orthorhombic IrAsTe (space group No. 29), (010) slab, 18.5 Å thick film by MACE-MPA-0+D3(BJ) (machine-learned potential) → surface energy σ 1.37 J/m2
Au6Cu5 (space group Immm), (001) surface, 5.9 Å film by EAM (force field) → surface energy σ 1.33 J/m2